Simulation summary

Task: estimate the r2SCAN shifted to the HSE06 gap + spin-orbit coupling result for Ti2ScBiBa2O9 in #65.
Answer: onset of direct absorption at 1 per μm 3.32 eV, calculated onset above band gap 0.51 eV, onset of direct absorption at 10 per μm 3.50 eV, direct absorption at 589 nm 0.00 per μm and efficiency of an ideal solar cell 0.5 μm thick by direct absorption 1.8 %

Q: What does r²SCAN give for Ti3VMo in P21/m?
A: The electrons per atom (filled shells, Ti 3d) is 2.9, the band centre from the Fermi level (filled shells, Ti 3d) is -1.36 eV, the electrons per atom (filled shells, V 3d) is 3.9, the band centre from the Fermi level (filled shells, V 3d) is -1.44 eV, the electrons per atom (filled shells, Mo 4d) is 5.6 and the band centre from the Fermi level (filled shells, Mo 4d) is -1.79 eV.

Q: What does r2SCAN+U give for La3CdFe4O12 (lanthanum cadmium iron oxide) in #6?
A: The nearest neighbours (Fe–O) is 1.95 Å, the nearest neighbours (Cd–O) is 2.27 Å and the nearest neighbours (La–O) is 2.39 Å.

Task: estimate the r²SCAN result for Sr2Pt6SnSi (strontium platinum tin silicide) in #12.
Answer: electrons per atom (filled shells, Si 3p) 2.9 and band centre from the Fermi level (filled shells, Si 3p) -4.32 eV

Task: estimate the r²SCAN result for Sc5Co4Pt intermetallic in #123.
Answer: colour CIELAB (L*) 73, colour CIELAB (a*) 1, colour CIELAB (b*) -5 and colour CIELAB (C*) 5

Q: What does r²SCAN give for NbRuSi in Pnma?
A: The colour CIELAB (L*) is 79, the colour CIELAB (a*) is -1, the colour CIELAB (b*) is 3 and the colour CIELAB (C*) is 3.

Task: estimate the r²SCAN result for TaNbB4 in Immm.
Answer: permittivity at 633 nm (ε1) -14 and permittivity at 633 nm (ε2) 19

Task: estimate the r²SCAN result for Ag2MgGaF7 (silver magnesium gallium fluoride) in #74.
Answer: quadrupole coupling size (Ga) 6.67 MHz and highest NQR line (Ga) 3.42 MHz

Q: What does r²SCAN give for Fe2Co3Ga intermetallic in #164?
A: The formation energy is -0.25 eV per atom.

Q: What does r²SCAN give for Sr2PdIn3 intermetallic in #194?
A: The bulk modulus is 51 GPa.

Task: estimate the r²SCAN result for Y12Co6Zn intermetallic in #204.
Answer: volume 24.0 Å³ per atom

Q: What does r²SCAN give for lawsonite (CaAl2Si2O7(OH)2·H2O) in #63?
A: The formation energy is -2.56 eV per atom.
Experiment gives it a formation enthalpy of -2.6503 eV/atom (lawsonite).

Q: What does r2SCAN+rVV10 shifted to the HSE06 gap give for YTeBr in #59?
A: The calculated onset above band gap is 0.81 eV, the onset of direct absorption at 10 per μm is 3.05 eV, the direct absorption at 589 nm is 0.00 per μm and the efficiency of an ideal solar cell 0.5 μm thick by direct absorption is 5.3 %.

Q: What does r²SCAN give for CaZr4Zn5 intermetallic in #123?
A: The mean Bader basin volume (Ca) is 14.6 Å³, the mean Bader basin volume (Zr) is 17.1 Å³ and the mean Bader basin volume (Zn) is 22.0 Å³.

Task: estimate the r²SCAN result for NbRh2Al3 intermetallic in #123.
Answer: states at the Fermi level 0.39 per eV per atom

Q: What does r²SCAN give for Nb5Fe4Si4 (niobium iron silicide) in #87 (remark: metallic, and in good metals electrons carry most of the heat)?
A: The bulk over shear modulus is 1.94, the longitudinal sound speed is 6.75 km/s, the transverse sound speed is 3.73 km/s, the mean sound speed is 4.16 km/s, the Debye temperature is 509 K and the minimum lattice thermal conductivity is 1.3 W/(m K).